{"compound": "CaPdPO6", "space_group": "P312", "system": "-3.6% biaxial strain in the (0001) plane, other dimensions held", "method": "r²SCAN", "mean distance to the nearest neighbour [Å]": 1.773, "shortest distance from P to its first shell of neighbours [Å]": 1.678, "longest distance from P to its first shell of neighbours [Å]": 1.678}
{"compound": "Ga₄BN₂As₃", "space_group": "R3m, No. 160", "system": "at the lattice parameters of Ga₄BN₂P₃", "method": "r²SCAN", "mean distance to the nearest neighbour [Å]": 2.046, "mean distance from the As site to its first shell of neighbours [Å]": 2.262}
{"compound": "CuMnS2", "space_group": "P63/mmc", "system": "on the lattice of CuCoS2", "method": "GGA-PBEsol", "mean distance to the nearest neighbour [Å]": 2.113, "mean distance from the Mn site to its 6 nearest neighbours [Å]": 2.258}
{"compound": "Sc8BiSbTe6", "space_group": "Fmm2", "system": "+2% uniaxial strain along [010], other dimensions held", "method": "r²SCAN", "mean distance to the nearest neighbour [Å]": 2.960, "shortest distance from Bi to its first shell of neighbours [Å]": 2.988, "longest distance from Bi to its first shell of neighbours [Å]": 2.995}
{"compound": "ordered Cd₀.₆₂₅Hg₀.₃₇₅Se₀.₇₅Te₀.₂₅", "space_group": "R3m, No. 160", "system": "+1.5% strain along [1-100], no Poisson relaxation", "method": "r²SCAN", "mean distance to the nearest neighbour [Å]": 2.700, "shortest distance from Te to its first shell of neighbours [Å]": 2.798, "longest distance from Te to its first shell of neighbours [Å]": 2.851}
{"compound": "CdV₂S₆", "space_group": "C2/m, No. 12", "system": "at the lattice parameters of MnV₂S₆", "method": "rev-vdW-DF2", "mean distance to the nearest neighbour [Å]": 2.311, "mean distance from the Cd site to its 6 nearest neighbours [Å]": 2.589}
{"compound": "LiBa₂CuAs₂", "space_group": "P-6m2, No. 187", "system": "at the lattice parameters of LiBa₂CuP₂", "method": "HSE", "mean distance to the nearest neighbour [Å]": 2.791, "mean distance from the As site to its 3 nearest neighbours [Å]": 2.511}
{"compound": "Pb₅ZnSTe₅", "space_group": "P3m1, No. 156", "system": "at the lattice parameters of Hg₅ZnSTe₅", "method": "r²SCAN", "mean distance to the nearest neighbour [Å]": 2.821, "mean distance from the Pb site to its 4 nearest neighbours [Å]": 2.915}
{"compound": "SrCu₄Sn₂", "space_group": "I4/mcm, No. 140", "system": "+2.4% (001) biaxial strain, out-of-plane dimension fixed", "method": "r²SCAN", "mean distance to the nearest neighbour [Å]": 2.652, "shortest distance from Sn to its first shell of neighbours [Å]": 2.659, "longest distance from Sn to its first shell of neighbours [Å]": 2.777}
{"compound": "GeSe₂", "space_group": "P4₁2₁2, No. 92", "system": "sheared by +3% between the [100] and [001] axes", "method": "r²SCAN", "mean distance to the nearest neighbour [Å]": 2.353, "shortest distance from Se to its first shell of neighbours [Å]": 2.347, "longest distance from Se to its first shell of neighbours [Å]": 2.406}
{"compound": "Sc2Ti6N", "space_group": "Fm-3m", "system": "+3% uniaxial strain along [001], other dimensions held", "method": "r²SCAN", "mean distance to the nearest neighbour [Å]": 2.327, "shortest distance from Ti to its first shell of neighbours [Å]": 2.124, "longest distance from Ti to its first shell of neighbours [Å]": 2.166}
{"compound": "ordered Ga₀.₂Al₀.₈As", "space_group": "I-4m2, No. 119", "system": "+2% strain along [110], no Poisson relaxation", "method": "HSE", "mean distance to the nearest neighbour [Å]": 2.472, "shortest distance from Ga to its first shell of neighbours [Å]": 2.477, "longest distance from Ga to its first shell of neighbours [Å]": 2.477}
{"compound": "Rb₂SrCdSb₂", "space_group": "P-4m2, No. 115", "system": "at the lattice parameters of Rb₂SrCdAs₂", "method": "HSE", "mean distance to the nearest neighbour [Å]": 3.211, "mean distance from the Sb site to its 4 nearest neighbours [Å]": 3.068}
{"compound": "alpha-GeSe", "space_group": "Pnma", "system": "+3% biaxial strain in the (001) plane, other dimensions held", "method": "r2SCAN+rVV10", "mean distance to the nearest neighbour [Å]": 2.553, "shortest distance from Se to its first shell of neighbours [Å]": 2.553, "longest distance from Se to its first shell of neighbours [Å]": 2.595}
{"compound": "Zr₅VC₆", "space_group": "C2/m, No. 12", "system": "-2.25% (001) biaxial strain, out-of-plane dimension fixed", "method": "r²SCAN", "mean distance to the nearest neighbour [Å]": 2.234, "shortest distance from Zr to its first shell of neighbours [Å]": 2.277, "longest distance from Zr to its first shell of neighbours [Å]": 2.358}
{"compound": "ScRh₄Al₃", "space_group": "Pmmm, No. 47", "system": "at the lattice parameters of ScRh₄Ga₃", "method": "r²SCAN", "mean distance to the nearest neighbour [Å]": 2.604, "mean distance from the Al site to its 14 nearest neighbours [Å]": 2.810}